DFT results

1. monoclinic Sc2O3: r2SCAN calculated direct band gap 4.31 eV [experiment: Sc2O3 (Ia-3): band gap 5.7 eV]
2. ThTaN3 (Pnma): HSE06 calculated direct band gap 1.53 eV
3. BaMg5Bi4 (P-3m1): HSE06 calculated direct band gap 0.61 eV
4. SrWN3 (P1): HSE06 calculated direct band gap 2.22 eV